DFT results

monoclinic ZnSnO3 [#12] by PBE => lowest Γ-point phonon frequency excluding acoustic modes (imaginary reported as negative) 72.79 cm^-1